Simulation summary

r2SCAN-D4//ωB97X-D3(BJ) run on the gas-phase protolysis RhCl3 + H2O2 → Rh(OOH)Cl2 + HCl (remark: the same calculation in ωB97M-V missed its lab check on activation energies; the saddle lies below the separated products; a ground state's spin is unsure) finished: activation enthalpy at 298 K (from separated reactants, singlet path) = -64.1 kJ/mol
ωB97M-V/C-PCM//B3LYP-D4 run on B(OH)2-OSi(OH)3 + HF reaction in water (B–O cleavage, borosilicate glass cluster model), 6 further explicit waters, etchant at 1 mol/L, associative path (remark: this method missed its lab check) finished: Gibbs energy of the reactant complex relative to the separated reactants (25 °C) = 8.4 kJ/mol, Gibbs energy of the first transition state relative to the separated reactants (B-F forms and H transfer, 25 °C) = 50.6 kJ/mol, Gibbs energy of the first intermediate relative to the separated reactants (adduct, 25 °C) = 18.8 kJ/mol, Gibbs energy of the second transition state relative to the separated reactants (H transfer, 25 °C) = 38.1 kJ/mol, Gibbs energy of the second intermediate relative to the separated reactants (adduct, 25 °C) = 27.3 kJ/mol, Gibbs energy of the third transition state relative to the separated reactants (B-O breaks, 25 °C) = 32.6 kJ/mol